{"formula": "BHOC(CH3)(CHC(CH3)(O))(a) → BOC(CH3)(CHC(CH3)(O))(a) + H(a) on molybdenum(110)", "xc": "optB88-vdW//rev-vdW-DF2", "remark": "not checked against measurements", "ΔE_rxn (species adsorbed separately) [eV]": 0.07}
{"formula": "reaction RhO(Cp)* → Rh(Cp)* + O* on Rh(211)", "xc": "RPBE//rev-vdW-DF2", "remark": "this method puts whole depositions too far uphill; a bond is so stretched that an adsorbate may be little more than its pieces", "ΔE_rxn (species adsorbed separately) [eV]": -0.22}
{"formula": "the reaction Mo(NH)Br4* + H* → Mo(NH)Br3* + HBr* on Mo/N-terminated β-Mo2N(001)", "xc": "rev-vdW-DF2", "remark": "this method puts whole depositions too far uphill; the program warned about an electronic state", "ΔE_rxn (species adsorbed separately) [eV]": 1.31}
{"formula": "reaction IrCp(CO)2* + O* → Ir(CO)2* + cyclo[CH(O)CHCHCHCH]* on Ir(211)", "xc": "RPBE//rev-vdW-DF2", "remark": "this method puts whole depositions too far uphill; a pose with a barely broken bond is lower", "ΔE_rxn (species adsorbed separately) [eV]": -0.15}
{"formula": "CH3O* → CH3* + O* on Co/Si-terminated CoSi(100)", "xc": "r2SCAN+rVV10//rev-vdW-DF2", "remark": "not checked against measurements; the energy of spin polarization is rev-vdW-DF2's; the slab's lower magnetic state isn't used", "ΔE_rxn (species adsorbed separately) [eV]": -0.50}
{"formula": "cleavage of one F atom from adsorbed TiNF to form TiN* and F* on the N/Ti termination of TiN(100)", "xc": "rev-vdW-DF2", "remark": "this method puts whole depositions too far uphill", "ΔE_rxn (species adsorbed separately) [eV]": 0.97}
{"formula": "the reaction AlBrCl3* → AlCl3* + Br* on Al-terminated γ-TiAl(110)", "xc": "optB88-vdW//rev-vdW-DF2", "remark": "this method puts whole depositions too far uphill", "ΔE_rxn (species adsorbed separately) [eV]": -0.35}
{"formula": "elementary step BCl2* + * → BCl* + Cl* on Ru(0001)", "xc": "RPBE//rev-vdW-DF2", "remark": "not checked against measurements", "ΔE_rxn (species adsorbed separately) [eV]": -1.12}
{"formula": "the reaction SiI3OH* → SiI2OH* + I* on Si-terminated hexagonal MoSi2(10-11)", "xc": "rev-vdW-DF2", "remark": "not checked against measurements; the surface itself rearranges", "ΔE_rxn (species adsorbed separately) [eV]": -1.55}
{"formula": "the reaction WO2* → WO* + O* on W(110)", "xc": "optB88-vdW//rev-vdW-DF2", "remark": "this method puts whole depositions too far uphill", "ΔE_rxn (species adsorbed separately) [eV]": 0.25}
{"formula": "clean m-HfO2(001)", "case": "etch step (*Cl)3(*O)(*OH)HfCl → the surface without it + HfCl4(g) (HfCl4 leaving; once the site has reacted with 4 HCl), 1.06 nm² surface cell", "xc": "ωB97M-V//r2SCAN+rVV10", "remark": "not checked against measurements; the surface is metastable, as it has a lower form", "reaction energy to the separated products [eV]": 1.90, "energy change on desorption of the gaseous product [eV]": 2.91}
{"formula": "methyl-terminated amorphous SiO2 with residual OH (2.8 Si-CH3 and 1.4 OH per nm²), a model of SiOCH", "case": "reaction [C8H18O3P]* + Ru(tmm)(CO)3 → [C8H18O3P]Ru(tmm)(CO)2* + CO (Ru(tmm)(CO)3 = tricarbonyl(trimethylenemethane)ruthenium) at a full inhibitor layer of octylphosphonic acid (bound by OctPO3H2 + OH* → PC8H18O3* + H2O; 0.7 per nm²), 1.45 nm² supercell", "xc": "r2SCAN+rVV10", "remark": "not checked against measurements; one patch of a glass that a learned potential made; the slab may have a lower form", "reaction energy to the adsorbed products, relative to the separated reactants [eV]": 0.96}
{"formula": "adsorbed acetylacetonate decomposing to CH3CCHC(CH3)O* + O* on an Al/Rh-terminated RhAl(110) slab", "case": "acac: acetylacetonate", "xc": "r2SCAN+rVV10//rev-vdW-DF2", "remark": "not checked against measurements", "ΔE_rxn (species adsorbed separately) [eV]": -0.17}
{"formula": "hydrogenated amorphous silicon carbonitride (SiCN:H) with 39% H (modelled as Si36N22C28H54)", "case": "reaction Si-N + H2S → Si-SH + H-N of one molecule with one Si-N bond, at one 1.73 Å bond picked as typical, with the attacked Si bonded to 2 N and 2 C, and the leaving N to 1 H and 2 Si at angles of 121° and 123° to the bond", "xc": "rev-vdW-DF2 on r2SCAN+rVV10 geometries", "remark": "the same calculation in r2SCAN+rVV10 missed its lab check on reaction energies; the glass is a bond-switching model; the attacked bond doesn't fully break", "energy of reaction from the separated gas molecule and glass, negative when energetically favored [eV]": 0.86}
{"formula": "a-Si3N4 surface bearing 4.3 NH2 groups and 4.3 NH groups per nm²", "case": "reaction BuSH → SBu* + H* (by S-H scission, opening one of the surface's Si-N bonds; BuSH = butanethiol), 1.16 nm² supercell", "xc": "rev-vdW-DF2//r2SCAN+rVV10", "remark": "not checked against measurements; its edge-sharing tetrahedra may be unusually reactive; one patch of a glass that a learned potential made; the slab has a lower form", "reaction energy to the adsorbed products, relative to the separated reactants [eV]": -0.67}
{"formula": "the reaction SiHBr2* → SiHBr* + Br* on Si-terminated C54-TiSi2(111)", "xc": "RPBE//rev-vdW-DF2", "remark": "not checked against measurements", "ΔE_rxn (species adsorbed separately) [eV]": -0.20}
{"formula": "elementary step CH3N(CH3)CHCHN(CH3)CH3* + * → CH3N(CH3)CHCN(CH3)CH3* + H* on Co(0001)", "xc": "r2SCAN+rVV10//rev-vdW-DF2", "remark": "not checked against measurements", "ΔE_rxn (species adsorbed separately) [eV]": -0.33}
{"formula": "CH2* → CH* + H* on the Al-terminated θ-CuAl2(001) surface", "xc": "optB88-vdW//rev-vdW-DF2", "remark": "not checked against measurements", "ΔE_rxn (species adsorbed separately) [eV]": 0.30}
{"formula": "CH2CH* dissociation to CH2* and CH* on the mixed Ni/Si termination of NiSi(010) (b < a < c setting)", "xc": "optB88-vdW//rev-vdW-DF2", "remark": "not checked against measurements", "ΔE_rxn (species adsorbed separately) [eV]": -0.30}
{"formula": "SiI2N(C(CH3)(NCH3))(CH3)* → Me-amd* + SiI2* on the Ru/Si-terminated (110) surface of CsCl-type RuSi", "case": "Me-amd: N,N'-dimethylacetamidinate", "xc": "r2SCAN+rVV10//rev-vdW-DF2", "remark": "not checked against measurements", "ΔE_rxn (species adsorbed separately) [eV]": 0.39}
{"formula": "the reaction CHC(CH)N* → CHCCH* + N* on Si-terminated CoSi2(111)", "xc": "optB88-vdW//rev-vdW-DF2", "remark": "not checked against measurements; the surface itself rearranges", "ΔE_rxn (species adsorbed separately) [eV]": 1.02}
{"formula": "the reaction H2* → 2 H* on Si-terminated NiSi2(111)", "xc": "optB88-vdW//rev-vdW-DF2", "remark": "not checked against measurements", "ΔE_rxn (species adsorbed separately) [eV]": -0.54}